Within HSE06-D3(BJ)//r2SCAN+rVV10, the etch step (*Si)(*SiH)2Si• + IF5(g) → (*Si)(*SiH)2SiF + IF4(g) (the dangling bond taking F from IF5) on Si(110) surface with each topmost Si atom bonded to one H atom (periodic slab with a lateral area of 1.25 nm²) (remark: this method missed its lab check on barriers; semilocal DFT tends to lower or remove radicals' barriers) is found to have an activation barrier (from the adsorbed state) of 0.37 eV and a transition-state energy (relative to the separated reactants) of -0.11 eV.